Simulation summary

[AM05] TiV3 (Fm-3m), Mg substituting for Ti, 1 in 8 (remark: doubtful: it includes the strain energy of another functional's geometry): substitution energy = 1.24 eV